DFT results

* iodine replacing one silicon atom in the outermost layer of the (0001) surface of Ti5Si3 terminated by silicon and titanium, iodine relaxes away from the ideal site: RPBE on rescaled rev-vdW-DF2 geometries (remark: the same calculation in rev-vdW-DF2 missed its lab check on pure metals; reference state: run without spin, though it may be magnetic) seg. energy (ref. like site at depth 5.1 Å, negative favors this site) -3.60 eV